Computed values

## NiO2, Cl substituting for O in a sheet, 1 in 24
AM05 results
remark: doubtful
E_vac − EF: 6.6 eV

## RbGeO6I (space group No. 149), (11-20) facet, film thickness 5.1 Å
MGGAC results
CBM depth below vacuum: 4.0 eV